Calculated properties

[r2SCAN+rVV10] GaAs(110) with all Ga on-top sites singly occupied by OH and all As on-top sites by H, band of the bend of OH bonded to Ga (the higher in wavenumber of 2 such; 2 modes per cell) at the reacting site after the step O-H* + MoO2Cl2 → O-MoO2Cl* + HCl, cell area 1.4 nm² (remark: the product may have lower forms): harmonic vibrational frequency of the band's lowest mode = 916 1/cm, harmonic vibrational frequency of the band's highest mode = 942 1/cm
[r2SCAN meta-GGA] wurtzite GaN co-doped with Mg (8.33% of cation sites) and Sn (8.33% of cation sites), stress-free, one Ga₄₀Mg₄Sn₄N₄₈ SQS, homogeneous ferroelectric reversal along the path through the layered-hexagonal nonpolar reference (remark: not checked against measurements): polarization switching barrier = 407.7 meV per formula unit, end-point energy difference of the switching path (final minus initial) at fixed dopant arrangement = 1.5 meV per formula unit, half of the polarisation reversal 2P_s along the c-axis = 129.1 μC/cm2
[HSE06 ΔSCF on r2SCAN+rVV10 geometries] amorphous HfO₂ with 6.7 F atoms/nm², F atom (bonded to Hf of the surface; one of 2 alike) of reacted NF3 (split into NO (with O from the slab, with no bond to the surface) and 3 × F (on Hf)), 0.84 nm⁻² coverage (remark: not checked against measurements; one small patch, and a learned potential made the glass; the surface is metastable, as it has a lower form; other products may be lower): F 1s binding energy minus that of F bonded to N in gaseous NF₃ = -4.92 eV
[r2SCAN+rVV10] α-cristobalite SiO2(101) with 4.9 single silanols per nm², Zr atom (in C9H24N3O3Zr; bonded to 3 N, and to 2 O of the surface) of the adsorbed product of the step O-Zr(NEtMe)3* + O3 → O-Zr(NEtMe)2(NMeCHMe-OOOH)* (earlier: Zr(NEtMe)4 binds at O-H and loses NEtMe as HNEtMe), coverage 0.61 per nm² (remark: the product may have lower forms): shortest Zr–N bond length = 2.04 angstrom, maximum bond distance r_max(Zr–N) = 2.15 angstrom, length of the shortest bond from zirconium to surface oxygen = 2.03 angstrom, maximum Zr–O bond distance to the substrate = 2.52 angstrom, height h above the top non-H atom of the adsorbate-free slab = 1.4 angstrom